Relaxed structures from a DFT study of SiMe2(NMe2)2 adsorbed on amorphous Al2O3 with 7.2 F per nm²

They can include metastable forms and reference structures, such as a clean host or a free molecule. Learned potentials proposed many of the starting structures, and made any amorphous part.

A slab (Al36C6F8H24N2O53Si), relaxed in r2SCAN+rVV10 with the first 52 atoms held:
130
Lattice="10.3634 0 0 -0.0736 10.699 0 0 0 32" pbc="T T F"
H 0.559 4.656 5
H 9.607 0.713 5.199
H 5.632 10.403 5.731
O 0.467 5.129 5.829
O 9.748 10.666 5.761
H 9.216 6.821 6.071
O 5.081 10.394 6.52
H 5.85 3.325 6.611
H 1.074 0.032 6.696
O 8.667 6.339 6.703
O 9.895 2.857 6.856
O 7.309 9.059 6.923
O 7.394 1.112 7.008
O 5.21 2.731 7.013
O 2.407 3.369 7.13
Al 9.449 4.684 7.081
Al 1.776 5.05 7.104
O 2.843 6.349 7.106
Al 8.641 10.293 7.097
O 1.708 0.529 7.281
Al 1.059 2.227 7.485
Al 5.694 1.061 7.626
O 7.882 4.029 7.639
O 9.609 8.793 7.656
Al 8.473 2.212 7.85
Al 5.698 9.097 7.78
Al 8.071 7.673 7.858
O 3.776 9.044 8.201
Al 3.864 3.176 8.336
O 0.419 4.942 8.326
O 9.387 0.712 8.424
Al 3.141 7.388 8.432
O 4.031 1.361 8.509
O 6.329 7.542 8.528
Al 2.936 10.63 8.5
O 5.972 10.427 8.972
Al 6.879 4.149 9.114
O 0.801 2.328 9.245
O 5.134 4.168 9.174
Al 10.305 8.272 9.16
O 1.593 7.613 9.329
O 9.011 7.104 9.36
O 7.605 2.534 9.503
O 2.728 4.054 9.619
Al 0.226 0.58 9.739
O 4.096 6.629 9.674
Al 0.954 4.024 9.782
O 1.936 10.629 9.955
O 7.274 5.504 10.122
Al 5.875 6.843 10.183
O 9.971 9.604 10.252
Al 4.009 4.947 10.604
Al 8.882 5.93 10.684
Al 5.902 10.096 10.688
O 10.061 4.587 10.876
Al 8.133 1.853 11.046
Al 1.995 7.253 11.038
O 9.809 1.265 11.234
O 6.339 8.368 11.214
O 7.029 0.561 11.483
O 2.465 5.633 11.505
O 5.212 5.702 11.659
O 0.328 7.463 11.663
Al 2.605 10.438 11.684
O 4.471 10.566 11.67
Al 10.085 9.149 11.908
O 2.776 8.55 11.97
O 8.052 3.237 12.132
O 2.309 1.443 12.326
O 5.275 2.476 12.357
O 8.633 5.942 12.463
O 0.904 10.2 12.596
Al 9.51 4.318 12.716
Al 0.455 1.22 12.752
Al 5.761 0.696 12.95
F 0.382 3.014 12.929
Al 7.056 8.42 12.946
Al 3.641 2.33 13.038
O 8.843 8.542 12.965
Al 2.248 5.229 13.24
Al 6.688 3.167 13.27
Al 9.937 6.946 13.318
Al 5.122 5.921 13.406
O 3.246 3.896 13.522
O 0.541 5.43 13.476
Al 2.744 8.143 13.707
O 6.618 9.957 13.657
O 3.446 6.53 13.813
O 6.474 7.027 13.859
F 4.277 1.039 14.078
O 9.528 1.165 14.081
O 6.865 1.653 14.14
O 6.132 4.616 14.082
F 1.05 7.878 14.155
O 8.68 4.103 14.418
Al 7.949 0.315 14.543
Al 7.567 5.619 14.622
F 3.412 9.299 14.658
F 9.008 6.722 14.841
Al 9.48 2.666 15.15
F 0.665 3.035 15.646
H 5.279 3.035 15.924
F 8.191 10.061 15.866
H 3.284 4.134 15.992
H 2.315 5.606 16.022
H 6.402 7.777 16.259
F 8.515 2.097 16.398
C 3.07 5.028 16.568
N 7.195 5.823 16.596
H 8.123 7.749 16.617
H 3.229 7.687 16.686
N 4.264 5.854 16.767
C 5.599 3.244 16.943
H 9.298 5.589 16.861
C 7.166 7.302 16.868
H 6.552 2.737 17.095
H 8.339 4.174 17.338
Si 5.682 5.046 17.334
C 8.375 5.263 17.337
C 3.865 7.123 17.374
H 2.604 4.732 17.519
H 4.868 2.789 17.619
H 4.72 7.752 17.61
H 6.972 7.487 17.926
H 3.293 6.963 18.299
H 8.371 5.623 18.367
C 5.847 5.254 19.186
H 6.048 6.271 19.524
H 6.608 4.597 19.611
H 4.888 4.957 19.622
